formula  case  method  remark  initial-state part of the Ti 2p3/2 shift (relative to the substrate's own line) [eV]
fluorinated anatase TiO2(101), with 5.2 terminal F and 5.2 bridging F per nm²  surface Ti atom (bonded to 2 F and 4 O, and to O of the adsorbate; 1.5 Å below the adsorbate-free surface's top heavy atom) beside intact adsorbed EtOH, coverage 0.86 per nm²  r2SCAN ΔSCF on r2SCAN+rVV10 geometries  its lab check passed, but had no case like this; less sure for a transition metal in a compound  0.41